First-principles data

* gaseous SiMe(OSiH3), name: methyl(siloxo)silicon: ωB97X-D3(BJ) Hirshfeld charge on the central Si atom 0.29 e, Hirshfeld charge on the methyl ligand -0.11 e, Hirshfeld charge on the siloxo ligand -0.18 e
* splitting of Al(CH3)2Cl2* into Al(CH3)Cl2* and CH3* on the RuAl(100) surface with aluminum as the outermost layer: harmonic transition-state theory on RPBE//rev-vdW-DF2 log10 of the forward rate constant in s⁻¹ (200 °C) 11.8, log10 of the forward rate constant in s⁻¹ (300 °C) 12.2, log10 of the forward rate constant in s⁻¹ (400 °C) 12.5, log10 of the backward rate constant in s⁻¹ (300 °C, per site at unit coverages) 6.1
* HfCp2Cl2 adsorbed on hydroxylated monoclinic ZrO2(-111), with 4.5 bridging OH per nm², coverage 0.75 per nm², intact: ωB97M-V//r²SCAN+rVV10 (remark: not checked against measurements; partly dissociated, with a bond stretched by over 18%; at best metastable, as a reacted form is lower in r2SCAN+rVV10; a bond of the surface opens) adsorption energy (negative if bound) -1.72 eV
* amorphous InGaZnO4 (a-InGaZnO4), O atom (neighbours Zn at 2.10 Å (which has 4 O), In at 2.11 Å (4 O), In at 2.28 Å (5 O), In at 2.42 Å (5 O); 2.45 Å from the defect) at an O vacancy (charge 0; the missing O was bonded to 3 In; nearest metals In at 1.7 Å, In at 1.8 Å, In at 2.1 Å, Zn at 3.1 Å and In at 3.2 Å): r2SCAN (remark: such values missed their lab check; a learned potential made the glass) quadrupole coupling C_Q of ¹⁷O 4.61 MHz, field-gradient asymmetry η 0.12